DFT results

Zr6Mo12O47Se [Cm] by HSE06 -> calculated minimum direct energy gap 2.86 eV, calculated band gap in the presence of spin-orbit coupling 2.76 eV
Ba2SrAs4 [Fdd2] by r²SCAN+rVV10 -> modulus of rigidity 20 GPa, Young's modulus 51 GPa
actinium(III) oxide(01-11) surface [P-3m1] by r²SCAN+rVV10 -> γ_surf 0.88 J/m2
neptunium sesquitelluride [Pnma] by r²SCAN+rVV10 -> maximum on-site magnetic moment 3.88 μ_B, saturation magnetization 0.00 T
SrLa8Zr7N16 [P1] by r2SCAN -> E_form -1.68 eV atom⁻¹
Cr4C3 [C2/m] by PBEsol -> theoretical density 6.33 g/cm^3, energy relative to competing phases 126 meV atom⁻¹, density of states at the Fermi energy 0.83 per eV per atom
Nd3Cu4Ge4(0 0 1) surface [Immm] by r2SCAN -> γ_surf 1.42 J/m2
Hf3P2S2 [Cmmm] by PBEsol -> E_form -1.42 eV atom⁻¹
Ni2TiAl [Fm-3m], (110) surface by RPBE -> RPBE adsorption energy of H -0.60 eV, RPBE adsorption energy of N -1.56 eV, RPBE adsorption energy of H relative to that of N 0.95 eV
TaW4C5 [Amm2], neutral C vacancy, C-rich by r2SCAN -> E_f 1.58 eV
Ti2V3Tc4 [P-3m1] by r2SCAN -> theoretical density 8.39 g/cm^3, energy relative to competing phases 9 meV atom⁻¹, cohesive energy (E_coh) 5.87 eV atom⁻¹, density of states at the Fermi energy 0.44 per eV per atom
Mg8Hg3TcTe12 [P1] by r²SCANh -> calculated bandgap energy 2.01 eV
Mg7Co2O9 [Fm-3m] by r²SCAN+U -> modulus of rigidity 120 GPa, Young's modulus 292 GPa
dicobalt silicide [Pnma] by r2SCAN -> root-mean-square Fermi speed ⟨v_F²⟩^(1/2) 2.78 10⁵ m/s
YMoTlB3 [P-3m1] by r2SCAN -> calculated bandgap energy 0.00 eV
kagome Fe3Sn2(0001) surface [R-3m] by r2SCAN (remark: perhaps lowered by a distortion) -> γ_surf 0.93 J/m2
wurtzite aluminum arsenide by r²SCAN+rVV10 -> ε_static (point-charge screening) 10.2
MoFeGe(1 0 0) surface [F-43m], no spin by r2SCAN -> γ_surf 3.05 J/m2
Sc12Co6In [Im-3] by r2SCAN -> modulus of rigidity 42 GPa, Young's modulus 105 GPa
PtGa [Pnma] by r2SCAN -> bulk modulus B_0 109 GPa
Ca7Ge2S6 [R-3m] by r2SCAN -> calculated bandgap energy 0.96 eV
ErZnIn [P6_3mc] by r2SCAN -> mean atomic volume 21.9 Å3/atom
Cu6PtO8 [C2/m] by r2SCAN -> magnetization M 0.00 μB/atom
ordered Ti13Ta1.5Nb1.5N16 [R3m], V_N⁰ defect by r2SCAN -> change in net spin moment caused by a single vacancy 0.00 μ_B